DFT results

With WC, we obtain for PdNi$_{2}$ in Immm, no. 71 a magnetic moment of 0.59 μ_B/atom.
With PBE, we obtain for a 2D sheet of NbReS$_{4}$ an electron affinity χ of 4.50 eV.
With PBEsol, we obtain for CeB$_{3}$C$_{3}$ in R3m, no. 160 (biaxial ε$_{∥}$ = +3%, (0001) plane) a unit-cell edge length a of 6.204 Å, a cell parameter along the c axis of 6.087 Å, a volumetric mass density of 5.121 g/cm^3, a nearest-neighbor distance averaged over all atoms of 1.681 Å, a shortest bond length from B to its first coordination sphere of 1.525 Å and a d$_{max}$ from B to its first coordination shell of 1.597 Å.
Calculations on SnO$_{2}$ in P6$_{3}$mc, no. 186 (biaxial ε$_{∥}$ = +3%, (0001) plane) with PBE+D3(BJ) yield a (0001) out-of-plane strain of -4.865 %.
With PBEsol, we obtain for CsCl-type RhAl (at p = 3 GPa) a calculated bandgap energy of 0.00 eV.
With PW91, we obtain for Nb4CP3 in Pmmm (at 20 GPa) a calculated bandgap energy of 0.00 eV.
With PBE, we obtain for Pd$_{6}$Ge$_{2}$Si in P$\bar{6}$, no. 174 (+0.75% shear, axes [0001] and [11$\bar{2}$0]) a nearest-neighbor distance averaged over all atoms of 2.501 Å, a shortest bond length from Pd to its first coordination sphere of 2.445 Å and a d$_{max}$ from Pd to its first coordination shell of 3.252 Å.
Calculations on BaCaTi2O6 in Amm2 with PBEsol yield a ΔE$_{f}$ of -3.21 eV/atom.
With PET-OMAD-S (machine-learned potential), we obtain for Na$_{3}$HF$_{2}$ in C2/m, no. 12 (-1.6% strain applied along the [100] axis) a volume per atom of 12.7 A^3/atom.
Calculations on CuSn$_{3}$O$_{4}$ in P4mm, no. 99 (biaxial ε$_{∥}$ = +1.6%, (001) plane) with PBE+D3(BJ) yield a volume per atom of 16.6 A^3/atom.
Calculations on CuZnSn$_{2}$O$_{6}$ in R3, no. 146 with PBE+D3 yield a volume per atom of 11.8 A^3/atom.
Calculations on CaMg$_{4}$Y in P$\bar{6}$m2, no. 187 (biaxial ε$_{∥}$ = +0.8%, (0001) plane) with WC yield a calculated bandgap energy of 0.00 eV.
With SevenNet-0 (machine-learned potential), we obtain for mohite (Cu$_{2}$SnS$_{3}$) (biaxial ε$_{∥}$ = +2.4%, (001) plane) a strain energy E$_{s}$ of 6.600 meV per atom and an average in-plane stress (tensile positive) of 2.114 GPa.
Calculations on SrLaGaO$_{4}$ in I4mm, no. 107 (biaxial ε$_{∥}$ = -1%, (100) plane) with PBEsol yield a cell parameter along the c axis of 12.36 Å, a volumetric mass density of 6.569 g/cm^3, a nearest-neighbor distance averaged over all atoms of 2.088 Å, a shortest bond length from O to its first coordination sphere of 1.906 Å, a d$_{max}$ from O to its first coordination shell of 2.385 Å and a (100) out-of-plane strain of 0.847 %. When unstrained SrLaGaO4 (K2NiF4 type, I4/mmm) is measured, the density is 6.388 g/cm³.
With PBEsol, we obtain for CdMnO2 in R-3m (+1.2% biaxial strain in the (0001) plane) a Fermi velocity averaged over the Fermi surface of 2.414 10⁵ m/s and a maximum spin magnetic moment on a single atom of 4.345 μ_B.
With PBE, we obtain for HgZnSn2O6 in R3 (+2.4% biaxial strain in the (0001) plane, other dimensions held) (remark: doubtful) a hole effective mass (harmonic mean over directions) of 3.545 mₑ and a strain energy E$_{s}$ of 14.68 meV per atom.